Simulation summary

According to PET-OMAD-S (machine-learned potential), D022 Ni3V ((001) biaxial strain, ε = -0.75%) has a strain energy per atom of 1.256 meV atom⁻¹ and a half-trace of the in-plane stress tensor (compression negative) of -2.507 GPa.
According to PET-OMAD-S (machine-learned potential), zirconium nitride (P-62m, no. 189) ((0001) biaxial strain, ε = -1.2%) (remark: without LO-TO splitting) has an ω_max(Γ) of 682 cm⁻¹.
At the PBEsol on HSE06 bands+SOC level, ordered Sc0.5Ga0.25Al0.25N (I-4, no. 82) ((001) biaxial strain, ε = +2.4%) shows a direction-averaged μe at 300 K of 38.26 cm²/Vs, a μn (∥ strain plane, avg., 300 K) of 39.65 cm²/Vs and an electron mobility μe normal to the strain plane at 300 K of 35.47 cm²/Vs.
At the PET-MAD-S 1.6 (machine-learned potential) level, YLuV2Se8 (I-4) (+0.75% biaxial strain in the (001) plane) shows a strain energy per atom of 0.834 meV atom⁻¹ and a half-trace of the in-plane stress tensor (compression negative) of 0.722 GPa.
At the r2SCAN+D3(BJ) level, GaF (Imma) shows a mean atomic volume of 16.5 Å³ per atom.
According to r2SCAN, W2ZrSi2 (P4/mbm, no. 127) (with the lattice vectors of ZrTa2Si2) has a mean nearest-neighbor separation of 2.611 Å and a W-site bond length averaged over the 6 nearest neighbours of 2.659 Å.
At the HISS level, Zn3S2Te (R3m, no. 160) shows a theoretical lowest direct bandgap of 1.688 eV.
At the AM05 level, Ru3CoNi2 (Pmmm) shows an average DOS within approximately ±0.2 eV of the Fermi level of 1.354 states/eV per atom, a degree of spin polarisation around EF of -9.21 % and a maximum local spin moment of 0.942 μ_B.
According to r2SCAN, Ru2NbTi (P4/mmm, no. 123) ([100], [001] shear strain component = +3.6%) has an average DOS within approximately ±0.2 eV of the Fermi level of 0.947 states/eV per atom, an avg. Fermi velocity vF of 3.336 10⁵ m/s, a strain energy per atom of 5.415 meV atom⁻¹ and a stress in shear of 3.125 GPa.
According to r2SCAN, AlRh2Ta (P4/mmm, no. 123) has a mean atomic volume of 14.4 Å³ per atom.
According to HISS+SOC, tantala (Cmmm, no. 65) ([100], [010] shear strain component = +3.6%) has a theoretical E_gap of 4.42 eV. When unstrained Ta2O5 (phase not stated) is measured, the band gap is 3.9 eV.
At the r2SCAN+SOC level, Al4CuPtRh2 (C222, no. 21) shows a mean atomic volume of 13.6 Å³ per atom.